Simulation summary

formula	case	theory	remark	stable charge state at the a-ZrO2 VBM [e]	q at EF = E_CBM of amorphous ZrO2 [e]
a-ZrO2/a-Al2O3 interface with a nearby oxygen vacancy	within non-crystalline Al2O3, 1.9 Å from interface no. 1	hybrid DFT (HSE06)	one site in one model; shallow levels aren't counted; includes a wider rearrangement of the stack; a lower structure may be missing	2	0.00